First-principles data

Q: What does PBEsol give for monoclinic Pt₂AuAg (C2/m, No. 12)?
A: The cell parameter a is 9.518 Å, the unit cell dimension b is 2.787 Å, the lattice parameter c is 4.821 Å, the ρ is 18.31 g/cm3, the mean NN distance is 2.783 Å and the lattice angle β of the conventional cell is 99.76 deg.

Task: estimate the PBE result for wurtzite CuI (P63mc).
Answer: arithmetic mean of the Voigt and Reuss shear moduli 14.94 GPa, Young's modulus E in the Hill approximation 39.76 GPa, single-crystal elastic constant C11 60.19 GPa, single-crystal elastic constant C12 31.37 GPa and single-crystal elastic constant C13 24.04 GPa

Q: What does PBE give for CuPt-type InGaAs₂ (remark: doubtful)?
A: The arithmetic mean of the Voigt and Reuss shear moduli is 29.78 GPa, the Young's modulus E in the Hill approximation is 75.26 GPa, the single-crystal elastic constant C11 is 95.29 GPa, the single-crystal elastic constant C12 is 34.37 GPa, the single-crystal elastic constant C13 is 27.23 GPa and the single-crystal elastic constant C33 is 109.7 GPa.

Task: estimate the r²SCAN result for tetragonal La₂YAl₃O₉ (P4/mmm, No. 123) ((001) plane strained biaxially by +1.5%, remaining dimensions unchanged).
Answer: calculated direct band gap 3.935 eV